NiCo₆Pt in P-6m2, #187; DFT-LDA; formation energy: -0.03 eV/atom